L12 Ir3Ta (space group Pm-3m, #221), cadmium incorporated on the tantalum sublattice, sublattice concentration 1/8 / r2SCAN+SOC / density of electronic states g(E) within roughly 0.4 eV on either side of the Fermi level 0.498 states/eV per atom
Au, ruthenium on a lattice site, sublattice concentration 1/27 / HSE06 / density of electronic states g(E) within roughly 0.4 eV on either side of the Fermi level 0.332 states/eV per atom
Co4Fe3 (space group R-3m, #166), copper incorporated on the cobalt sublattice (site 2 of 2), sublattice concentration 1/16 / r²SCAN / density of electronic states g(E) within roughly 0.4 eV on either side of the Fermi level 0.464 states/eV per atom / degree of spin polarisation around EF -47.82 % / total spin moment ms of the cell 62.24 Bohr magnetons / largest local spin magnetic moment μ_spin 3.054 Bohr magnetons
Au4Ag2Li3 (space group C2/m) / HISS / density of electronic states g(E) within roughly 0.4 eV on either side of the Fermi level 0.212 states/eV per atom
Zr3MgN (space group Pm-3m, #221) / r²SCAN / density of electronic states g(E) within roughly 0.4 eV on either side of the Fermi level 0.513 states/eV per atom
In2ZnPd8 (space group C2/m, #12) / TM / density of electronic states g(E) within roughly 0.4 eV on either side of the Fermi level 0.499 states/eV per atom
GeSiCSn (space group Pmc2_1, #26), phosphorus incorporated on the silicon sublattice, sublattice concentration 1/8 / optB88-vdW / density of electronic states g(E) within roughly 0.4 eV on either side of the Fermi level 0.127 states/eV per atom
WNb2TaS8 (space group P-6m2, #187), selenium incorporated on the sulfur sublattice (site 3 of 4), sublattice concentration 1/32 / r2SCAN+D3(BJ) (remark: doubtful: the cells may differ in a second way, such as a distortion that only some of them made, so their differences needn't come from the stated change) / density of electronic states g(E) within roughly 0.4 eV on either side of the Fermi level 0.478 states/eV per atom
Ta4AlC3 (space group P63/mmc), Ru substituting for Ta (6-fold site), 12.5% Ru / vdW-DF3-opt2 / density of electronic states g(E) within roughly 0.4 eV on either side of the Fermi level 0.374 states/eV per atom
B2 VRu (space group Pm-3m), Ti substituting for V, 1 in 16 / r2SCAN+SOC / density of electronic states g(E) within roughly 0.4 eV on either side of the Fermi level 1.504 states/eV per atom
CuNiSrSi (space group P-6m2, #187), neutral antisite nickel on the copper sublattice, 32-atom host supercell / PBEsol / density of electronic states g(E) within roughly 0.4 eV on either side of the Fermi level 0.501 states/eV per atom
ordered Hf0.75Ti0.25MoN (space group I4mm, #107) / HSE06 / density of electronic states g(E) within roughly 0.4 eV on either side of the Fermi level 0.337 states/eV per atom / alloy formation enthalpy from the P4/nmm parent compounds HfMoN and TiMoN 18.41 meV per atom
Sn5AuSb4 (space group I4/mmm, #139) / vdW-DF2 / density of electronic states g(E) within roughly 0.4 eV on either side of the Fermi level 0.502 states/eV per atom
Ru2VSi (space group P4/mmm, #123) / PBEsol (remark: doubtful) / density of electronic states g(E) within roughly 0.4 eV on either side of the Fermi level 1.033 states/eV per atom / degree of spin polarisation around EF 27.80 %
Pt3FeY2Si4 (space group C222, #21) / MS-PBEl / density of electronic states g(E) within roughly 0.4 eV on either side of the Fermi level 0.382 states/eV per atom
Ta4NbW11Ge4Si28 (space group I4mm) / PBEsol / density of electronic states g(E) within roughly 0.4 eV on either side of the Fermi level 0.234 states/eV per atom
In6ZrMg (space group P4/mmm, #123) / PBEsol / density of electronic states g(E) within roughly 0.4 eV on either side of the Fermi level 0.459 states/eV per atom
Zn2RhLa6 (space group P-62m, #189), neutral interstitial oxygen atom, 27-atom host supercell / r²SCAN / density of electronic states g(E) within roughly 0.4 eV on either side of the Fermi level 1.065 states/eV per atom
Mo7TiN8 (space group P-6m2, #187), antimony incorporated on the molybdenum sublattice (site 3 of 4), doped with 14.3% antimony / SCAN+rVV10 / density of electronic states g(E) within roughly 0.4 eV on either side of the Fermi level 0.334 states/eV per atom
Hf3Cu (space group P4/mmm), Mo substituting for Hf (13-fold site), 1 in 24 / WC / density of electronic states g(E) within roughly 0.4 eV on either side of the Fermi level 0.930 states/eV per atom
Cr2La2C3 (space group C2/m, #12), neutral lanthanum vacancy, 28-atom host supercell / HSE06 / density of electronic states g(E) within roughly 0.4 eV on either side of the Fermi level 0.369 states/eV per atom
TaSi2 (space group P3_212, #153), bismuth incorporated on the silicon sublattice, sublattice concentration 1/18 / r²SCAN / density of electronic states g(E) within roughly 0.4 eV on either side of the Fermi level 0.284 states/eV per atom
BiIn3Au9Sb2 (space group R3, #146) / PBEsol / density of electronic states g(E) within roughly 0.4 eV on either side of the Fermi level 0.339 states/eV per atom
Zr4SnSe5Te5 (space group P3m1), neutral Se vacancy (site 2 of 5), 45-atom cell / rVV10 / density of electronic states g(E) within roughly 0.4 eV on either side of the Fermi level 0.424 states/eV per atom